Computed values

At the HSE06 hybrid DFT level, Li substituting for Na (Li_Na) in CsNa2RbS2 in P4mm (sublattice concentration 1/8) shows a substitution energy of -0.20 eV.
At the DFT (PBEsol) level, HfTiN2 in P63/mmc (remark: without LO-TO splitting) shows a top zone-centre optical mode of 634 1/cm.
According to r2SCAN+rVV10, AlHPRb in P63mc has a conduction-band effective mass of 0.43 mₑ.
At the BEEF-vdW level, B8Cr3Mn2W in C2 shows a total magnetic moment per atom of 0.18 μ_B/atom.